DFT results

## Si: silicon with 2 C and 1 O added, and 1 Si removed, structure 0ca7ec
PBEsol results
energy from the start: -1.27 eV